Simulation summary

Calculations on a substitutional Li impurity at the Mg site in trigonal Ca2MgS3 (space group P-3m1) (1 in 4) with DFT-HSE06 yield a computed largest gap near EF of 3.531 eV and a computed ε(lowest unoccupied) − ε(highest occupied) of 0.000 eV.